β-Si$_3$N$_4$(0001) (6.0 NH$_2$/nm², 6.0 NH/nm²), C atom (in a molecule with no bond to the surface; bonded to O and 2 C; one of 2 alike) of intact adsorbed 2,2,6,6-tetramethyl-3,5-heptanedione (enol), surface concentration Γ = 0.67 nm⁻² by r2SCAN on r2SCAN+rVV10 geometries -> Bader charge of C (ground state) 0.83 e
hydroxylated bixbyite Y2O3(111), with 3.1 bridging OH per nm², C atom (in C5H7O2; bonded to O and 2 C; one of 2 alike) of reacted acetylacetone (enol) (split into C5H7O2 (on Y) and H (on O)), coverage 0.52 per nm² by r2SCAN on r2SCAN+rVV10 geometries (remark: other products may be lower; less sure, as electrons probably drifted into a level that the hole pulls down) -> Bader charge of C (with the core hole, counting its charge) -0.39 e, adsorbate's gain of Bader electrons with the core hole (which overstates the charge transfer) 0.26
α-cristobalite SiO$_2$(101) surface with 4.9 single silanol groups per nm², C atom (in C4H10GaO3; bonded to 3 H and C) of the adsorbed product of the step O-GaEt2* + O3 → O-GaEt(CH2CH2-OOOH)* (earlier: GaEt3 binds at O-H and loses Et as C2H6), surface concentration Γ = 0.61 nm⁻² by r2SCAN on r2SCAN+rVV10 geometries (remark: the product may have lower forms) -> Bader charge of C (ground state) 0.05 e, Bader charge of C (with the core hole, counting its charge) -1.07 e, adsorbate's gain of Bader electrons with the core hole (which overstates the charge transfer) 0.08
Ru(0001) with 1 ML of H in fcc sites, C atom (in a molecule with no bond to the surface; bonded to 2 H and 2 C; one of 2 alike) of intact adsorbed trimethyl(pyrrolidino)silane, surface concentration Γ = 0.99 nm⁻² by r2SCAN on r2SCAN+rVV10 geometries -> Bader charge of C (ground state) 0.04 e, Bader charge of C (with the core hole, counting its charge) -1.08 e, adsorbate's gain of Bader electrons with the core hole (which overstates the charge transfer) 0.25
hydroxylated ($\bar{1}$11) surface of monoclinic HfO$_2$ with 2.3 terminal and 2.3 bridging OH groups per nm², C atom (in C5H12CuSi; bonded to H, C, Si and Cu) of the adsorbed product of the step O-H* + Cu(hfac)(vtms) → O-Cu(vtms)* + Hhfac (vtms = vinyltrimethylsilane), surface concentration Γ = 0.76 nm⁻² by r2SCAN on r2SCAN+rVV10 geometries (remark: the product may have lower forms) -> Bader charge of C (ground state) -0.74 e
clean (111) surface of copper, C atom (bonded to 3 C) of intact adsorbed (1,3-cyclohexadiene)(methylcyclopentadienyl)iridium, surface concentration Γ = 0.67 nm⁻² by r2SCAN on r2SCAN+rVV10 geometries (remark: partly dissociated, with a bond stretched by over 18%) -> Bader charge of C (ground state) -0.11 e, Bader charge of C (with the core hole, counting its charge) -1.18 e, adsorbate's gain of Bader electrons with the core hole (which overstates the charge transfer) 0.79
pristine RuAl(110), C atom (bonded to 3 C and Ru; C-C 1.43 to 1.52 Å, C-Ru 2.23 Å) of intact adsorbed (2,4-dimethylpentadienyl)(ethylcyclopentadienyl)ruthenium, surface concentration Γ = 1.00 nm⁻² by r2SCAN on r2SCAN+rVV10 geometries (remark: partly dissociated, with a bond stretched by over 18%) -> Bader charge of C (ground state) -0.02 e, Bader charge of C (with the core hole, counting its charge) -1.07 e, adsorbate's gain of Bader electrons with the core hole (which overstates the charge transfer) 0.92
clean Ge(100)-p(2×2) surface with asymmetric dimers, C atom (in CH3; bonded to 3 H, and to Ge of the surface) of reacted Pt(MeCp)Me3 (split into C8H13Pt (on Ge) and CH3 (on Ge)), surface concentration Γ = 0.78 nm⁻² by r2SCAN on r2SCAN+rVV10 geometries (remark: other products may be lower) -> Bader charge of C (ground state) -0.35 e, Bader charge of C (with the core hole, counting its charge) -1.21 e, adsorbate's gain of Bader electrons with the core hole (which overstates the charge transfer) 0.41
clean (110) surface of tungsten, C atom (bonded to H and 2 C, and to W of the surface; one of 2 alike) of intact adsorbed Pt(MeCp)Me3, surface concentration Γ = 0.88 nm⁻² by r2SCAN on r2SCAN+rVV10 geometries (remark: partly dissociated, with a bond stretched by over 18%; at best metastable, as a reacted form is lower) -> Bader charge of C (ground state) -0.28 e, Bader charge of C (with the core hole, counting its charge) -1.18 e, adsorbate's gain of Bader electrons with the core hole (which overstates the charge transfer) 0.87, range of the initial-state C 1s shifts over the like atoms (highest less lowest) 0.14 eV
amorphous InGaZnO$_4$ surface at a coverage of 6.9 OH per nm², C atom (bonded to 3 H and C) of intact adsorbed Pt(MeCp)Me3, surface concentration Γ = 0.86 nm⁻² by r2SCAN on r2SCAN+rVV10 geometries (remark: one small patch, and a learned potential made the glass; the surface is metastable, as it has a lower form; partly dissociated, with a bond stretched by over 18%; a bond of the surface opens) -> Bader charge of C (ground state) -0.01 e, Bader charge of C (with the core hole, counting its charge) -1.15 e, adsorbate's gain of Bader electrons with the core hole (which overstates the charge transfer) 0.14
anatase TiO$_2$(101) fluorinated to 5.2 terminal and 5.2 bridging F per nm², C atom (bonded to H, N and C; one of 2 alike) of intact adsorbed pyridine, surface concentration Γ = 0.86 nm⁻² by r2SCAN on r2SCAN+rVV10 geometries -> Bader charge of C (ground state) 0.54 e, Bader charge of C (with the core hole, counting its charge) -0.68 e, adsorbate's gain of Bader electrons with the core hole (which overstates the charge transfer) 0.16
0.25 ML O(fcc)/Ir(111)-(2×2), C atom (bonded to O and 3 C) of intact adsorbed tBuOH, surface concentration Γ = 0.98 nm⁻² by r2SCAN on r2SCAN+rVV10 geometries -> Bader charge of C (ground state) 0.43 e, Bader charge of C (with the core hole, counting its charge) -0.62 e, adsorbate's gain of Bader electrons with the core hole (which overstates the charge transfer) 0.33
Al$_2$O$_3$ (amorphous, bare surface), C atom (bonded to O and 2 C) of intact adsorbed acetylacetone (enol), surface concentration Γ = 0.90 nm⁻² by r2SCAN on r2SCAN+rVV10 geometries (remark: one small patch, and a learned potential made the glass; at best metastable, as a reacted form is lower) -> Bader charge of C (ground state) 0.58 e, Bader charge of C (with the core hole, counting its charge) -0.52 e, adsorbate's gain of Bader electrons with the core hole (which overstates the charge transfer) 0.13
bare zinc-blende ZnS(110), C atom (bonded to 3 H and N; one of 2 alike) of intact adsorbed SiMe3(NMe2), surface concentration Γ = 0.82 nm⁻² by r2SCAN on r2SCAN+rVV10 geometries -> Bader charge of C (ground state) 0.34 e, Bader charge of C (with the core hole, counting its charge) -0.81 e, adsorbate's gain of Bader electrons with the core hole (which overstates the charge transfer) 0.12, range of the initial-state C 1s shifts over the like atoms (highest less lowest) 0.11 eV
bare TiN(100), C atom (bonded to 3 H and C) of intact adsorbed RuCpEt(CO)2, coverage 0.86 per nm² by r2SCAN on r2SCAN+rVV10 geometries (remark: the hole is probably overscreened in this small cell) -> Bader charge of C (with the core hole, counting its charge) -1.10 e, adsorbate's gain of Bader electrons with the core hole (which overstates the charge transfer) 0.55
bare θ-TaN(0001), ending in Ta, C atom (in C4H12NSi; bonded to 3 H and Si, and to Ta of the surface) of reacted SiMe3(NMe2) (split into C4H12NSi (on Ta), CH2 (on Ta) and H (on Ta)), surface concentration Γ = 1.12 nm⁻² by r2SCAN on r2SCAN+rVV10 geometries (remark: the surface is metastable, as it has a lower form; other products may be lower) -> Bader charge of C (ground state) -0.79 e, Bader charge of C (with the core hole, counting its charge) -1.44 e, adsorbate's gain of Bader electrons with the core hole (which overstates the charge transfer) 0.64
pristine Cu$_2$O(111), C atom (bonded to O and Mo, and to O and 2 Cu of the surface) of intact adsorbed Mo(CO)6, surface concentration Γ = 0.81 nm⁻² by r2SCAN on r2SCAN+rVV10 geometries (remark: another termination may be more stable; the surface is metastable, as it has a lower form; partly dissociated, with a bond stretched by over 18%; includes a rearrangement of the slab; a bond of the surface opens) -> Bader charge of C (ground state) 1.21 e
bare 4H-SiC(11$\bar{2}$0), surface C atom (bonded to 3 Si, and to Hf of the adsorbate; level with the adsorbate-free surface's top heavy atom) beside intact adsorbed Hf(NMe2)4, surface concentration Γ = 0.93 nm⁻² by r2SCAN on r2SCAN+rVV10 geometries (remark: partly dissociated, with a bond stretched by over 18%) -> Bader charge of C (ground state) -2.57 e, Bader charge of C (with the core hole, counting its charge) -2.27 e
hydroxyl-covered monoclinic ZrO$_2$($\bar{1}$11) with a bridging OH density of 4.5 × 10¹⁴ cm⁻², C atom (in C4H11N2Zr; bonded to 3 H and N; one of 3 alike) of the adsorbed product of the step O-Zr(NMe2)3* → O-Zr(NMe2)(NMeCH2)* + HNMe2 (earlier: Zr(NMe2)4 binds at O-H and loses NMe2 as HNMe2), surface concentration Γ = 0.75 nm⁻² by r2SCAN on r2SCAN+rVV10 geometries (remark: the product may have lower forms) -> Bader charge of C (ground state) 0.32 e, Bader charge of C (with the core hole, counting its charge) -0.80 e, adsorbate's gain of Bader electrons with the core hole (which overstates the charge transfer) 0.17, range of the initial-state C 1s shifts over the like atoms (highest less lowest) 0.42 eV
clean (111) surface of palladium, C atom (bonded to 2 H, C and S) of intact adsorbed EtSH, surface concentration Γ = 0.95 nm⁻² by r2SCAN on r2SCAN+rVV10 geometries -> Bader charge of C (ground state) -0.09 e, Bader charge of C (with the core hole, counting its charge) -1.08 e, adsorbate's gain of Bader electrons with the core hole (which overstates the charge transfer) 0.63
clean Si(100)-p(2×2) surface with asymmetric dimers, C atom (bonded to 3 H and N; one of 4 alike) of intact adsorbed Hf(NEtMe)4, surface concentration Γ = 0.42 nm⁻² by r2SCAN on r2SCAN+rVV10 geometries -> Bader charge of C (ground state) 0.35 e, Bader charge of C (with the core hole, counting its charge) -0.80 e, adsorbate's gain of Bader electrons with the core hole (which overstates the charge transfer) 0.25, range of the initial-state C 1s shifts over the like atoms (highest less lowest) 0.55 eV